{"formula": "tetragonal LaPt2Zn2", "sg": "P4/mmm", "xc": "vdW-DF3-opt2", "heat of formation [eV atom⁻¹]": -0.8}
{"formula": "tetragonal ordered Ti4FeZn0.5Cd0.5", "sg": "I4/mmm", "xc": "SevenNet-0 (machine-learned potential)", "remark": "doubtful: it relaxed to a cell whose proportions differ from the given one's by over 8%", "heat of formation [eV atom⁻¹]": -0.2}